As measured, BaS (cubic, Fm-3m) has a density of 4.3 g/cm³ (293 K). With DFT (r2SCAN), we obtain for BaS (P63/mmc) a ρ_calc of 4.315 g cm⁻³, an avg. NN distance rNN of 3.199 angstrom, a lattice parameter a of 4.402 angstrom, a cell parameter along the c axis of 7.767 angstrom and an average of the 6 shortest interatomic distances from the S site of 3.199 angstrom.

Calculations on Hg3Zn3SeTe5 (P3m1) with DFT (r2SCAN) yield a ρ_calc of 6.770 g cm⁻³, an avg. NN distance rNN of 2.687 angstrom, a lattice parameter a of 4.418 angstrom, a cell parameter along the c axis of 21.99 angstrom and an average of the 4 shortest interatomic distances from the Hg site of 2.788 angstrom.

Calculations on Ta10VMo (I4/mmm) with DFT (r2SCAN) yield a ρ_calc of 15.51 g cm⁻³, an avg. NN distance rNN of 2.808 angstrom, a lattice parameter a of 4.610 angstrom, a cell parameter along the c axis of 19.71 angstrom, an average distance from V to its 8 nearest neighbors of 2.772 angstrom and an average distance from Mo to its 8 nearest neighbors of 2.772 angstrom.

With DFT (r2SCAN), we obtain for TiPdCu (I4mm) a ρ_calc of 8.489 g cm⁻³, an avg. NN distance rNN of 2.653 angstrom, a lattice parameter a of 3.238 angstrom, a cell parameter along the c axis of 8.127 angstrom and an average of the 10 shortest interatomic distances from the Ti site of 2.667 angstrom.